We ran r2SCAN on an O atom (bonded to 4 Zn; 2.67 Å from the defect) at an O vacancy (charge +2; the missing O was bonded to 1 Ga and 3 Zn; nearest metals Zn at 1.8 Å, Zn at 2.3 Å, Zn at 2.3 Å, Ga at 2.3 Å and Ga at 3.2 Å) in a-In–Ga–Zn–O with cation ratio In:Ga:Zn = 1:1:4 (remark: not checked against measurements; a learned potential made the glass; includes a lasting rearrangement of the glass; without the cell's charged background, about 0.2 eV higher per unit of positive charge; with the core hole its sign may differ) and found that its O 1s binding energy shift without final-state effects, relative to the O average in the defect-free film is 0.43 eV and its initial-state O 1s core-level binding energy shift relative to the same atom in the defect-free structure is 0.13 eV.
We ran r2SCAN on an O atom (bonded to 3 In; to 3 In and 1 Zn without the defect; 1.94 Å from the defect) at an O vacancy (charge +2; the missing O was bonded to 3 In and 1 Zn; nearest metals Zn at 2.1 Å, In at 2.5 Å, In at 2.8 Å, In at 2.9 Å and Zn at 3.2 Å) in a-In–Ga–Zn–O with cation ratio In:Ga:Zn = 5:1:3 (remark: not checked against measurements; a learned potential made the glass; includes a lasting rearrangement of the glass; without the cell's charged background, about 0.2 eV higher per unit of positive charge; with the core hole its sign may differ) and found that its O 1s binding energy shift without final-state effects, relative to the O average in the defect-free film is 0.20 eV and its initial-state O 1s core-level binding energy shift relative to the same atom in the defect-free structure is 0.09 eV.
When an O atom (bonded to 1 In, 2 Ga and 1 Zn; 3.93 Å from the defect) at interstitial H (charge +1; as a hydroxyl; nearest metals Ga at 2.3 Å, In at 2.5 Å, In at 2.8 Å, In at 3.1 Å and Zn at 3.2 Å) in amorphous InGaZnO4 (cooled at 3 K/ps) is calculated with r2SCAN (remark: not checked against measurements; a learned potential made the glass; without the cell's charged background, about 0.2 eV higher per unit of positive charge; with the core hole its sign may differ), the O 1s binding energy shift without final-state effects, relative to the O average in the defect-free film is -0.31 eV and the initial-state O 1s core-level binding energy shift relative to the same atom in the defect-free structure is 0.04 eV.
When an O atom (bonded to 1 In, 1 Ga and 1 Zn; 3.39 Å from the defect) at interstitial H (charge +1; as a hydroxyl; nearest metals In at 2.5 Å, In at 2.6 Å, Zn at 2.7 Å, In at 2.8 Å and Zn at 2.8 Å) in a-In–Ga–Zn–O with cation ratio In:Ga:Zn = 1:1:2 is calculated with r2SCAN (remark: not checked against measurements; a learned potential made the glass; without the cell's charged background, about 0.2 eV higher per unit of positive charge; with the core hole its sign may differ), the O 1s binding energy shift without final-state effects, relative to the O average in the defect-free film is -0.26 eV and the initial-state O 1s core-level binding energy shift relative to the same atom in the defect-free structure is 0.06 eV.
We ran r2SCAN on an O atom (bonded to 1 In and 3 Zn; 3.42 Å from the defect) at interstitial H (charge +1; as a hydroxyl; nearest metals Zn at 2.4 Å, Zn at 2.4 Å, Zn at 2.6 Å, Zn at 2.7 Å and Zn at 2.7 Å) in amorphous oxide of In and Zn in the atomic ratio 1:5 (remark: not checked against measurements; a learned potential made the glass; without the cell's charged background, about 0.2 eV higher per unit of positive charge; with the core hole its sign may differ) and found that its O 1s binding energy shift without final-state effects, relative to the O average in the defect-free film is -0.35 eV and its initial-state O 1s core-level binding energy shift relative to the same atom in the defect-free structure is 0.04 eV.
We ran r2SCAN on an O atom (bonded to 4 Zn; 2.95 Å from the defect) at an O vacancy holding one H (charge +1; as H on metal; the missing O was bonded to 1 In and 3 Zn; nearest metals Zn at 1.9 Å, Zn at 2.0 Å, In at 2.3 Å, Zn at 2.4 Å and Zn at 3.1 Å) in amorphous oxide of In and Zn in the atomic ratio 1:3 (remark: not checked against measurements; a learned potential made the glass; without the cell's charged background, about 0.2 eV higher per unit of positive charge; with the core hole its sign may differ) and found that its O 1s binding energy shift without final-state effects, relative to the O average in the defect-free film is -0.04 eV and its initial-state O 1s core-level binding energy shift relative to the same atom in the defect-free structure is 0.01 eV.
When an O atom (neighbours Ga at 1.86 Å (which has 4 O), Ga at 1.87 Å (4 O), In at 2.17 Å (6 O)) in a-In–Ga–Zn–O with cation ratio In:Ga:Zn = 2:2:1 (defect-free, quenched sample 8) is calculated with r2SCAN (remark: not checked against measurements; a learned potential made the glass), the O 1s binding energy shift without final-state effects, relative to the O average in the defect-free film is 0.54 eV.
When an O atom (bonded to 2 In and 2 Zn; 2.64 Å from the defect) at an O vacancy (charge +2; the missing O was bonded to 3 In; nearest metals In at 2.2 Å, In at 2.9 Å, In at 3.0 Å, Zn at 3.1 Å and Ga at 3.6 Å) in a-In–Ga–Zn–O with cation ratio In:Ga:Zn = 2:1:2 is calculated with r2SCAN (remark: not checked against measurements; a learned potential made the glass; without the cell's charged background, about 0.2 eV higher per unit of positive charge; with the core hole its sign may differ), the O 1s binding energy shift without final-state effects, relative to the O average in the defect-free film is 0.31 eV and the initial-state O 1s core-level binding energy shift relative to the same atom in the defect-free structure is -0.01 eV.